| compound | space group | system | functional | remark | formation energy relative to that of interstitial C next to a vacancy of Ti, vacancy on the 4d Ti site [eV] |
|---|---|---|---|---|---|
| pentatitanium trisilicide | P6₃/mcm | C on Si's site near Si on Ti's site, replacing one 4d Ti atom | DFT-PBEsol | not checked against measurements; probably only metastable against splitting into two defects | -0.98 |